Crystal	Space group	Theory	Result
BiIn3Te2	I4/mmm	r2SCAN+rVV10	calculated band gap 0.00 eV
Na3Pd	Pnma	DFT (r2SCAN)	net magnetic moment 0.00 μB/atom